First-principles data

B20 RuGe [P2_13], uniaxial [110] strain of -1%
functional: PBEsol
total energy per atom referenced to zero strain: 1.150 meV atom⁻¹
stress along the uniaxial loading direction (positive for tension): -2.492 GPa

In6Se7 [P21/m], +2.4% biaxial strain in the (001) plane
functional: r²SCAN
total energy per atom referenced to zero strain: 6.587 meV atom⁻¹
mean in-plane stress (negative in compression): 1.635 GPa

YIn2N3 [C2/c], -1.5% biaxial strain in the (001) plane
functional: PET-MAD-S 1.6 (machine-learned potential)
total energy per atom referenced to zero strain: 6.631 meV atom⁻¹
mean in-plane stress (negative in compression): -5.538 GPa

B1 zinc(II) oxide, +1% (001) biaxial strain, out-of-plane dimension fixed
functional: PET-MAD-S 1.6+D3(BJ) (machine-learned potential)
total energy per atom referenced to zero strain: 2.364 meV atom⁻¹
mean in-plane stress (negative in compression): 3.813 GPa

Sn3Si7 [R3m], -2.4% (0001) biaxial strain, out-of-plane dimension fixed
functional: PBEsol
total energy per atom referenced to zero strain: 15.46 meV atom⁻¹
mean in-plane stress (negative in compression): -4.461 GPa

cubic aluminum trifluoride, -1% isotropic strain within the (001) plane
functional: PET-MAD-S 1.6 (machine-learned potential)
total energy per atom referenced to zero strain: 2.547 meV atom⁻¹
mean in-plane stress (negative in compression): -3.596 GPa

Sn3S2Se [C2/m], uniaxial [001] strain of -2%
functional: rev-vdW-DF2
total energy per atom referenced to zero strain: 1.980 meV atom⁻¹
stress along the uniaxial loading direction (positive for tension): -1.235 GPa

4H-germanium, +1.8% [1-100]/[11-20] shear strain
functional: r²SCAN
total energy per atom referenced to zero strain: 1.236 meV atom⁻¹
shear stress τ: 1.025 GPa

Sc3InN4 [R-3m], +0.8% uniaxial strain along [0001]
functional: PET-OMat-S (machine-learned potential)
total energy per atom referenced to zero strain: 0.772 meV atom⁻¹
stress along the uniaxial loading direction (positive for tension): 2.628 GPa

LaLuO3 [C2/m], +2% uniaxial strain along [100]
functional: MACE-MPA-0+D3(BJ) (machine-learned potential)
total energy per atom referenced to zero strain: 1.970 meV atom⁻¹
stress along the uniaxial loading direction (positive for tension): 2.104 GPa

cadmium diarsenide (CdAs2) [I4_122], +1% isotropic strain within the (001) plane
functional: PW91
total energy per atom referenced to zero strain: 0.865 meV atom⁻¹
mean in-plane stress (negative in compression): 0.508 GPa

Zn5S3Se2 [R3m], uniaxial [1-100] strain of -1%
functional: PBE
total energy per atom referenced to zero strain: 0.589 meV atom⁻¹
stress along the uniaxial loading direction (positive for tension): -0.814 GPa

VMo3C2 [Pc], -2% biaxial strain in the (001) plane
functional: PET-OMAD-S (machine-learned potential)
total energy per atom referenced to zero strain: 14.82 meV atom⁻¹
mean in-plane stress (negative in compression): -10.29 GPa

HfZrTi2O8 [Pmmm], -1% isotropic strain within the (001) plane
functional: PBE
total energy per atom referenced to zero strain: 4.084 meV atom⁻¹
mean in-plane stress (negative in compression): -5.674 GPa

Mg2CdO3 [C2/m], +1.5% isotropic strain within the (100) plane
functional: LDA
total energy per atom referenced to zero strain: 4.409 meV atom⁻¹
mean in-plane stress (negative in compression): 4.390 GPa

InGaSb2 [P3m1], uniaxial [11-20] strain of -3%
functional: PBEsol
total energy per atom referenced to zero strain: 5.979 meV atom⁻¹
stress along the uniaxial loading direction (positive for tension): -2.070 GPa

Mg3Zn5O8 [Pm], +2% strain along the [001] axis, no transverse cell relaxation
functional: PET-OMAD-S+D3(BJ) (machine-learned potential)
total energy per atom referenced to zero strain: 2.615 meV atom⁻¹
stress along the uniaxial loading direction (positive for tension): 3.616 GPa

La2Se2HI [Pmm2], +1% isotropic strain within the (100) plane
functional: PET-OMat-S (machine-learned potential)
total energy per atom referenced to zero strain: 0.818 meV atom⁻¹
mean in-plane stress (negative in compression): 0.460 GPa

TaNbC2 [P-6], +2.4% isotropic strain within the (0001) plane
functional: PET-OMat-S (machine-learned potential)
total energy per atom referenced to zero strain: 21.95 meV atom⁻¹
mean in-plane stress (negative in compression): 11.61 GPa

Mn2PtPd [Pmmm], uniaxial [100] strain of +3.6%
functional: PET-OMat-S (machine-learned potential)
remark: doubtful: it relaxed to a cell whose proportions differ from the given one's by over 8%
total energy per atom referenced to zero strain: 3.798 meV atom⁻¹
stress along the uniaxial loading direction (positive for tension): 1.658 GPa

FeB-type titanium monosilicide, +1.5% isotropic strain within the (010) plane
functional: MACE-MPA-0 (machine-learned potential)
total energy per atom referenced to zero strain: 5.089 meV atom⁻¹
mean in-plane stress (negative in compression): 3.573 GPa

Ba2LaNbO6 [C2/m], -0.8% isotropic strain within the (010) plane
functional: PBEsol
total energy per atom referenced to zero strain: 1.499 meV atom⁻¹
mean in-plane stress (negative in compression): -1.909 GPa

Fe4Co5Pt [Cmmm], +1% strain along the [001] axis, no transverse cell relaxation
functional: PET-OMat-S (machine-learned potential)
total energy per atom referenced to zero strain: 1.171 meV atom⁻¹
stress along the uniaxial loading direction (positive for tension): 3.074 GPa

4H-silicon carbide, -0.75% isotropic strain within the (0001) plane
functional: LDA
total energy per atom referenced to zero strain: 2.681 meV atom⁻¹
mean in-plane stress (negative in compression): -4.795 GPa

CuPt-ordered Ga2PAs, -1.5% isotropic strain within the (11-20) plane
functional: PET-OMat-S (machine-learned potential)
total energy per atom referenced to zero strain: 4.503 meV atom⁻¹
mean in-plane stress (negative in compression): -2.207 GPa

ZrTi3O8 [C222], -2.4% uniaxial strain along [001]
functional: GFN1-xTB (tight binding)
total energy per atom referenced to zero strain: 3.141 meV atom⁻¹
stress along the uniaxial loading direction (positive for tension): -3.828 GPa

cotunnite HfO2 [Pnma], -1.5% biaxial strain in the (100) plane
functional: PET-MAD-S 1.6 (machine-learned potential)
total energy per atom referenced to zero strain: 6.246 meV atom⁻¹
mean in-plane stress (negative in compression): -7.087 GPa

LiMg14BiO16 [P4/mmm], -2% isotropic strain within the (001) plane
functional: PET-OMat-S (machine-learned potential)
total energy per atom referenced to zero strain: 7.607 meV atom⁻¹
mean in-plane stress (negative in compression): -6.233 GPa

InGaAlP3 [Imm2], +1.5% isotropic strain within the (001) plane
functional: MACE-MPA-0 (machine-learned potential)
total energy per atom referenced to zero strain: 3.400 meV atom⁻¹
mean in-plane stress (negative in compression): 1.578 GPa

CdHgSe2 [P3m1], uniaxial [1-100] strain of +0.75%
functional: PBE
total energy per atom referenced to zero strain: 0.155 meV atom⁻¹
stress along the uniaxial loading direction (positive for tension): 0.281 GPa

PdPtSe2S2, nanosheet, +0.75% uniaxial strain along the shortest lattice vector
functional: PET-OMAD-S+D3(BJ) (machine-learned potential)
total energy per atom referenced to zero strain: 0.527 meV atom⁻¹
uniaxial stress as force per unit width (positive for tension): 0.445 N/m

SnSi2CGe2 [P3m1], +1% isotropic strain within the (0001) plane
functional: LDA
total energy per atom referenced to zero strain: 2.669 meV atom⁻¹
mean in-plane stress (negative in compression): 2.241 GPa